First-principles data

C2/m CuAl(001) on Pnma CaZrO3(010) by r2SCAN+rVV10 with HSE06 band edges (remark: this method failed a lab check: a barrier's change between two metals on one substrate) → barrier height ΦBn 1.31 eV, barrier height ΦBp 4.32 eV
Fm-3m Au(110) on P3121 BaZnO2(01-12), fit 2 by r2SCAN+rVV10 with HSE06 band edges (remark: this method failed a lab check: a barrier's change between two metals on one substrate) → barrier height ΦBn 2.34 eV, barrier height ΦBp 1.64 eV
YSb deposited on CdTe (110) by r2SCAN with HSE06 band edges (remark: this method failed a lab check: a barrier's change between two contacts on one III–V crystal; this method failed a lab check: a barrier's change between two nitrides or other such compounds on Si or Ge) → barrier height ΦBn -0.492 eV, barrier height ΦBp 1.74 eV
Nb5Ge3 (101)/ZnGeN2 (010) stack by r2SCAN+rVV10 with HSE06 band edges (remark: this method failed a lab check: a barrier's change between two metals on one substrate) → barrier height ΦBn 0.901 eV, barrier height ΦBp 2.36 eV
TiAl3 (101)/SnO2 (101) stack by r2SCAN+rVV10 with HSE06 band edges (remark: this method failed a lab check: a barrier's change between two metals on one substrate) → barrier height ΦBn -0.241 eV, barrier height ΦBp 3.09 eV
Ti2AlC (0001)/LiC (101) stack, fit 2 by r2SCAN+rVV10 with HSE06 band edges (remark: this method failed a lab check: a barrier's change between two metals on one substrate) → barrier height ΦBn 0.195 eV, barrier height ΦBp 4.45 eV
Re (10-10)/ML WSe2 junction by r2SCAN+rVV10 with HSE06 band edges (remark: this method failed a lab check: a barrier's change between two contacts, against spectra) → barrier height ΦBn 0.753 eV, barrier height ΦBp 0.996 eV
Fm-3m Au(110) on Pbcm PbO(100), fit 2 by r2SCAN+rVV10 with HSE06 band edges (remark: this method failed a lab check: a barrier's change between two metals on one substrate) → barrier height ΦBn 1.21 eV, barrier height ΦBp 1.69 eV
Cr(110) on BaO-ended BaZrO3(001) (cubic perovskite structure) by r2SCAN+rVV10 with HSE06 band edges → barrier height ΦBn 1.10 eV
LaSe (100)/SrMg2N2 (10-11) stack, fit 2 by r2SCAN+rVV10 with HSE06 band edges (remark: this method failed a lab check: a barrier's change between two metals on one substrate) → barrier height ΦBn 0.994 eV, barrier height ΦBp 1.95 eV
Hf (0001)/CdP2 (100) stack by r2SCAN+rVV10 with HSE06 band edges (remark: this method failed a lab check: a barrier's change between two metals on one substrate) → barrier height ΦBn 1.02 eV, barrier height ΦBp 1.10 eV
Gd2BiO2 (001)/ZrSe2 (0001) stack by r2SCAN+rVV10 with HSE06 band edges (remark: this method failed a lab check: a barrier's change between two metals on one substrate; 4f levels left out) → barrier height ΦBn 0.122 eV, barrier height ΦBp 0.723 eV
V (110)/LaSb5O12 (10-14) stack by r2SCAN+rVV10 with HSE06 band edges (remark: this method failed a lab check: a barrier's change between two metals on one substrate) → barrier height ΦBn 1.07 eV, barrier height ΦBp 3.63 eV
Be (10-10)/Mg3BN3 (10-10) stack by r2SCAN+rVV10 with HSE06 band edges (remark: this method failed a lab check: a barrier's change between two metals on one substrate) → barrier height ΦBn 0.647 eV, barrier height ΦBp 1.93 eV
ScSe (100)/Sb2Se3 (100) stack, fit 2 by r2SCAN+rVV10 with HSE06 band edges (remark: this method failed a lab check: a barrier's change between two metals on one substrate) → barrier height ΦBn 0.0467 eV, barrier height ΦBp 1.29 eV
Pmn21 WTe2(001) on P-4m2 HgCdTe2(100) [zincblende (110)] by r2SCAN+rVV10 with HSE06 band edges (remark: this method failed a lab check: a barrier's change between two metals on one substrate) → barrier height ΦBn 0.0249 eV, barrier height ΦBp 0.408 eV